When Pb₂S₃SeSn₂ (Fmm2, orthorhombic) is calculated with DFT-LDA (remark: doubtful: the cell and its end members may not have kept one structure), the energy relative to the composition-weighted average of PbSnS₂ and PbSnSe₂ in their Pmm2 forms is 4.175 meV atom⁻¹.